{"compound": "Si: silicon with 1 N and 2 O added, and 2 Si removed, in charge state −1, structure 66dc7c", "method": "PBEsol", "ΔE vs. initial structure [eV]": -0.47}